Simulation summary

Na on Mg's site in MgZn7Se8 (F-43m) (an ordered alloy) was studied in r²SCAN, where its number of unpaired spins in charge state 0 equals 1 and its number of unpaired spins in charge state -1 equals 0.0.
Within ωB97X-D3(BJ), the gas-phase ligand exchange TaH3Cp2 + Al(CH3)3 → TaH3(CH3)Cp + Al(CH3)2Cp is found to have a Δ‡S at 298 K and 1 bar (singlet PES, referenced to separated reactants) of -203.0 J/(mol K) and a zero-point energy correction to the activation enthalpy from separated reactants (singlet pathway) of 10.7 kJ/mol.
Within HSE, a near-interface Si dangling bond (back bonds to two Si, one O) with S added, HfO₂/SiO₂ on Si(001) (d = 0.6 Å into Si, interface 1: upper Si(001)/SiO₂) (remark: one site in one model; shallow levels aren't counted; a lower structure may be missing; the passivant also bonds to other atoms; its rebonding leaves an atom further out short of a bond) is found to have an energetically favored charge state with E_F at the VBM of silicon of 0.00 e and a thermodynamically stable charge state for E_F at the Si CBM of -1 e.
An O atom (neighbours In at 2.10 Å (which has 5 O), In at 2.17 Å (6 O), In at 2.24 Å (6 O), In at 2.26 Å (6 O)) in amorphous In-Zn oxide (In:Zn = 5:1) (defect-free, quenched sample 4) was studied in r²SCAN (remark: not checked against measurements; a learned potential made the glass), where its initial-state oxygen 1s core-electron binding energy minus its mean value in the film without defects equals 0.00 eV.
The band of the antisymmetric deformation of CH3 bonded to N (the lower in wavenumber of 2 such; one mode per cell) at the reacting site after the step Hf(NMe2)4 → Hf(NMe2)3* + NMe2* on Ru(0001), with a quarter layer of O in hcp hollows (2×2) (1.0 nm² cell) was studied in r2SCAN+rVV10 (remark: not checked against measurements; the product may have lower forms), where its IR intensity per cell with the field normal to the surface equals 0.4 km/mol.
Pca2₁ ZrO₂ with 6.25% Nd on cation sites, compensated by vacancies on 1.56% of O sites ((001)-oriented film, ε = 0% (biaxial), one Zr₃₀Nd₂O₆₃ special quasirandom structure, monodomain, x1 along the long cell axis, x3 along P referenced to fluorite) was studied in r2SCAN+rVV10, where its electronic (clamped-ion) part of the piezoelectric coefficient e33 equals 0.61 C/m2, its e33 (internal-strain contribution) equals -2.33 C/m2 and its clamped-ion elastic constant C33 equals 411 GPa.
C in an interstitial position (Cᵢ) in gallium monophosphide (ground-state configuration along the migration path) was studied in HSE (remark: not checked against measurements), where its minimum principal component of the elastic dipole tensor, charge state +2, Fermi level at the valence band maximum (positive for expansion) equals -1.2 eV, its median eigenvalue of P_ij for q = +2 and E_F = E_v (positive = lattice expansion) equals 8.4 eV and its P_1 in the +2 charge state for E_F = E_v (elastic dipole principal values ordered P_1 ≥ P_2 ≥ P_3, positive for dilatation of the crystal) equals 18.3 eV.
the reaction Ru(C6H6)(chd)* → Ru(cyclo[CH2CHCHCHCHCH])(C6H6)* + H* on Al-terminated RuAl(100) precovered with 16.1 H per nm² (1.61 nm² cell, chd: 1,3-cyclohexadiene) was studied in rev-vdW-DF2 (remark: DFT didn't follow the whole path), where its C-H bond length in the transition state (breaking bond) equals 1.93 Å, its absolute value of the transition-state imaginary frequency, frozen slab equals 356 cm-1, its net QTAIM charge on the adsorbate in the transition state equals -1.70 e and its ZPE(TS) − ZPE(reactant state) equals -0.21 eV.
The band of the Al-O stretch of OH bonded to two Al (mixed with the Al-O stretch of OH bonded to two Al and Ru; one mode per cell) at the reacting site after the step O-H* + Ru(EtCp)2 → O-Ru(EtCp)* + EtCpH on hydroxylated α-Al₂O₃(0001) surface with 15.3 bridging OH groups per nm² (cell covering 1.4 square nanometres) was studied in r2SCAN+rVV10 (remark: the product may have lower forms), where its average interatomic distance in the bonds that stretch equals 1.826 Å and its Cartesian IFC between the bonded atoms in the bond direction equals 9.8 eV/Å².
An ordered monolayer of the phosphonic acid C18H39O3P (R-PO(OH)2 → RPO3H* + H*, R = octadecyl, H* on a surface anion) on bare (101̄0)-oriented AlN surface (packing density 3.24 molecules/nm², 1 per supercell) was studied in rev-vdW-DF2 (remark: protons moved, so the layer isn't quite the equation's product), where its gauche defect count of the molecular tails equals 0 per cell, its average number of bonds formed with the substrate equals 2 per molecule and its average distance from the adsorbate's O to the surface Al atoms it is bonded to equals 1.76 Å.
The Be-vacancy pair (Be_Ga–V_As) in gallium monoarsenide (net spin moment of 1 μB for the +1 charge state and 0 μB for the 0, metastable (not ground-state) structure at +1 and 0) was studied in DD-r2SCAN + one-dimensional multiphonon theory with HSE06 coupling (remark: one charge is never the lowest (negative U); one vibration describes it poorly; such values missed their lab check badly, and real capture can be far faster), where its σ_p (direct multiphonon, 300 K, q = 0) equals 2.3e-17 cm².
Within DD-PBE0 on HSE06 geometries, Hg on Hf's site in monoclinic HfO2 (P21/c) (charge -3, spin 1/2, about C1 symmetry, nucleus: Hf with 7 O at 2.06 to 2.21 Å, 3.89 Å from the atom with the most spin) (remark: this charge is never the stable one) is found to have a spin-up minus spin-down electron count in the atom's Voronoi cell of 0.011 electrons.
Within rev-vdW-DF2, 2L-HfS₂ (antiparallel, AbC AcB → AbC BaC sliding) (P = 4 GPa along the layer normal, ABC notation starting at the bottom, uppercase for anion sites) (remark: not checked against measurements) is found to have a critical shear stress for interlayer sliding of 703 MPa.
Within HSE06-D3(BJ)//r2SCAN+rVV10, a neutral Be atom on Ga's site in clean GaSb(110) surface (cell cross-section 1.58 nm² parallel to the surface) (remark: r2SCAN+rVV10 missed its lab check; its electronic state is in doubt) is found to have an energy change on moving the atom from the sixth layer to the top layer of 0.30 eV, an energy change on moving the atom from the sixth layer to the second layer of 0.11 eV, a segregation energy from the sixth atomic layer to the third atomic layer, negative if favourable of -0.01 eV and an E_seg, 6th → 4th layer (negative if favorable) of -0.02 eV.
Within transition-state theory on r2SCAN+rVV10, the etch step (*O)SiF3 + HF(g) → *OH + SiF4(g) (HF breaking the last Si-O back bond; once the site has reacted with 2 HF) on α-quartz SiO₂(101̄0) with 7.6 vicinal silanols per 100 Å² (computational cell spanning 1.31 nm² in the surface plane) (remark: this method missed its lab check on barriers) is found to have a log10 of the elementary-step rate per free surface site in s⁻¹ from the gas at p = 1 Torr and T = 250 °C of -3.6, a log10 of the elementary-step rate per free surface site in s⁻¹ from the gas at p = 1 Torr and T = 600 °C of -1.3, a log₁₀[k(25 °C)/s⁻¹] for reaction from the adsorbed complex of -7.8, a log₁₀[k(250 °C)/s⁻¹] for reaction from the adsorbed complex of 0.8 and a log₁₀[k(600 °C)/s⁻¹] for reaction from the adsorbed complex of 5.4.
the aqueous conversion of [Bi(C2H4NO2)2(H2O)3]⁺ (roughly pentagonal bipyramidal, singlet, ligand bound by 2 amine N and 2 carboxyl O) to [Bi(C2H4NO2)2(H2O)2]⁺ (octahedral, singlet, ligand bound by 2 amine N and 2 carboxyl O) (balanced by liquid water; ligand, in any protonation state: glycinate) was studied in PBE0-D3(BJ)/SMD//B3LYP-D4 with no outer waters (remark: not checked against measurements), where its ΔG⦵ at 25 °C equals -5.6 kJ/mol.